DFT results

amorphous MoO3 surface bearing 4.1 OH groups per square nanometer, a model of the native oxide on Mo metal, MoCl5 adsorbed, 1.46 nm² of surface per supercell by transition-state theory on r²SCAN+rVV10 (remark: not checked against measurements; one patch of a glass that a learned potential made) -> Arrhenius activation energy of molecular desorption (250 °C) 1.04 eV, log10 of the prefactor of molecular desorption in s⁻¹ (250 °C) 17.5, log10 of the rate constant of molecular desorption in s⁻¹ (150 °C) 5.0, log10 of the rate constant of molecular desorption in s⁻¹ (250 °C) 7.4, log10 of the rate constant of molecular desorption in s⁻¹ (350 °C) 9.0, log10 of the rate constant of molecular desorption in s⁻¹ (450 °C) 10.2
tetragonal (P42/nmc) HfO2 with Al on 6.25% of the cation sites and compensating vacancies on 1.56% of the O sites, clamped to the polar phase's (001) plane at +2% biaxial strain, in its own lowest orientation, one quasi-random Hf30Al2O63 cell by r²SCAN+rVV10 (remark: the tetragonal cell is distorted, and is tetragonal only on average) -> density 9.816 g/cm³, effective polar phonon frequency 241 cm-1
magnesium oxide (MgO), defect pair of nitrogen at the oxygen position and a vacancy on the oxygen sublattice (N_O–V_O), ground-state configuration in each charge state by DD-r²SCAN (remark: not checked against measurements) -> lowest principal value of the elastic dipole (positive if it expands the crystal) (charge +1, Fermi level at the valence band top) 5.7 eV, middle principal value of the elastic dipole (positive if it expands the crystal) (charge +1, Fermi level at the valence band top) 9.1 eV, highest principal value of the elastic dipole (positive if it expands the crystal) (charge +1, Fermi level at the valence band top) 9.7 eV
polar o-ZrO2 with 6.25% of the cations replaced by Sc and 1.56% of the O sites left vacant as compensation, (001)-oriented film, ε = +1% (biaxial), one Zr30Sc2O63 special quasirandom structure, monodomain, x1 along the long cell axis, x3 along P referenced to fluorite by r2SCAN (remark: not checked against measurements) -> piezoelectric constant e33 -1.60 C/m², piezoelectric constant e31 -2.29 C/m², piezoelectric constant e32 -1.84 C/m², piezoelectric constant e15 -0.40 C/m², piezoelectric constant e24 0.63 C/m²
reaction Ir(MeCp)(cod)* + O* → Ir(cyclo[CCH2CH2CHCHCH2CH2CH])(MeCp)* + OH* on Ir(111), cod: 1,5-cyclooctadiene by harmonic transition-state theory on rev-vdW-DF2 (remark: this method missed its lab check on barriers; a lower path, on which other bonds change too, may exist) -> log10 of the forward rate constant in s⁻¹ (200 °C, per site at unit coverages) 2.5, log10 of the forward rate constant in s⁻¹ (300 °C, per site at unit coverages) 4.4, log10 of the forward rate constant in s⁻¹ (400 °C, per site at unit coverages) 5.7, log10 of the backward rate constant in s⁻¹ (300 °C, per site at unit coverages) -14.7
otherwise H-covered 2×1 Ge(001) under an in-plane strain of −3.0%, reaction Cl* + H* → HCl(g) (recombinative desorption; both atoms leave one Ge atom) with both atoms from the first of two neighbouring top atoms that aren't dimerised (GeH-Cl and GeH-H), slab model with a 2.41 nm² lateral cell by transition-state theory on ωB97M-V//r²SCAN+rVV10 (remark: r2SCAN+rVV10 missed its lab check on barriers) -> log10 of the rate constant of crossing the barrier in s⁻¹ (300 °C) -4.6, log10 of the rate constant of crossing the barrier in s⁻¹ (400 °C) -1.9, log10 of the rate constant of crossing the barrier in s⁻¹ (500 °C) 0.2
bare (111) face of copper, reaction HfCl4 → HfCl3* + Cl* at a full inhibitor layer of hexanethiol (bound by HexSH → C6H13S* + ½ H2; 6.1 per nm²), supercell area 1.48 nm², p_gas = 10 Pa by transition-state theory on optB88-vdW//r²SCAN+rVV10 (remark: not checked against measurements; an inhibitor lifts off the surface, over an unknown barrier; from a constrained structure, not a true saddle; includes a rearrangement of the surface; the inhibitors move aside, over an unknown barrier; the top may be a constrained point on the way into the layer; with estimated vibrations) -> Arrhenius activation energy of the reaction from the adsorbed state (250 °C) 1.91 eV, log10 of the rate constant of the reaction from the adsorbed state in s⁻¹ (250 °C) -5.7, log10 of the forward rate per site in s⁻¹, ignoring the reverse reaction (250 °C) -15.4
4H-SiC in P63mc, hexagonal, interstitial platinum atom (Pt_i), lowest-energy structure on the migration pathway by PBEsol (remark: not checked against measurements) -> lowest principal value of the elastic dipole (positive if it expands the crystal) (charge 0) 19.9 eV, middle principal value of the elastic dipole (positive if it expands the crystal) (charge 0) 28.0 eV, highest principal value of the elastic dipole (positive if it expands the crystal) (charge 0) 41.4 eV
polar orthorhombic (Pca21) ZrO2 with Mg on 3.12% of the cation sites and compensating vacancies on 1.56% of the O sites, (001) film at -1% biaxial strain, one quasi-random Zr31MgO63 cell by PBEsol (remark: not checked against measurements) -> lattice constant a 5.195 Å, lattice constant b 4.998 Å, lattice constant c 5.115 Å
P42/nmc tetragonal HfO2 containing 12.5% scandium and 12.5% tantalum on the metal sites, fully relaxed, single Hf24Sc4Ta4O64 SQS by LDA (remark: the same calculation in r2SCAN+rVV10 missed its lab check; the tetragonal cell is distorted, and is tetragonal only on average) -> mean static permittivity (at fixed strain) 36.9, lowest principal static permittivity (at fixed strain) 19.6, middle principal static permittivity (at fixed strain) 34.6, highest principal static permittivity (at fixed strain) 56.6
non-crystalline SiO2 with 4.1 surface OH groups per square nanometer, reaction O-[C2H6ClSi]* + MoO2Cl2 → O-MoOCl2(O[C2H6ClSi])* at a full inhibitor layer of dichlorodimethylsilane (bound by SiMe2Cl2 + H* → SiC2H6Cl* + HCl; 2.8 per nm²), supercell area 1.45 nm², p_gas = 10 Pa by transition-state theory on rev-vdW-DF2//r²SCAN+rVV10 (remark: not checked against measurements; one patch of a glass that a learned potential made; the slab has a lower form; with estimated vibrations) -> log10 of the rate constant of the reaction from the adsorbed state in s⁻¹ (400 °C) 0.0
hydroxylated α-Al2O3(0001) with 15.3 bridging OH/nm², reaction O-SiMe2(NMe2)* + H2O → O-SiMe2(OH)* + HNMe2 (co-reactant's ligand exchange; following O-H* + SiMe2(NMe2)2 → O-SiMe2(NMe2)* + HNMe2; the grafted Si is bonded to one O of the surface), slab model with a 1.37 nm² lateral cell by transition-state theory on ωB97M-V//r²SCAN+rVV10 (remark: r2SCAN+rVV10 missed its lab check on barriers) -> log10 of the rate constant of crossing the barrier in s⁻¹ (from the adsorbed state, 300 °C) -2.9, log10 of the rate constant of crossing the barrier in s⁻¹ (from the adsorbed state, 400 °C) -0.8
gas-phase adduct of Al(C2H5)3 with CH3OH preceding protonolysis to Al(C2H5)2(CH3O) and C2H6, singlet state by ωB97X-D3(BJ) -> entropy at 298 K and 1 bar relative to the separated reactants -165.5 J/(mol K), total Hirshfeld charge on the first reactant's atoms -0.28 e
anatase TiO2 with 2 In for Ti and 2 interstitial Li in 8 formula units, lowest arrangement found, stress-free, space group P1, the ideal anatase cell's axes a ≤ b by PBEsol (remark: the same calculation in PBEsol on the r2SCAN+rVV10 structure missed its lab check) -> optical permittivity along a 5.55, optical permittivity along b 5.39, optical permittivity along c 5.29
InGaZnO4 (amorphous), Ga atom (bonded to 4 O; 3.31 Å from the defect) at an O vacancy (charge +2; the missing O was bonded to 1 In, 1 Ga and 1 Zn; nearest metals Ga at 2.3 Å, In at 2.5 Å, Zn at 2.7 Å, Ga at 2.7 Å and Ga at 3.2 Å) by r2SCAN (remark: such values missed their lab check; a learned potential made the glass) -> quadrupole coupling C_Q of ⁷¹Ga 25.1 MHz, field-gradient asymmetry η 0.48
a-HfO2 (initially 6.7 OH/nm²) with 6.7 OH/nm² replaced by Br, reaction OH(surface) + 1/2 Br2(g) → Br(surface) + 1/2 O2(g) + 1/2 H2(g), periodic surface cell, 1.20 nm² in area by HSE06//r²SCAN+rVV10 (remark: not checked against measurements; a rebuilt layer, which a real surface needn't reach; one patch of a glass that a learned potential made) -> mean reaction energy (from zero up to this coverage) 1.99 eV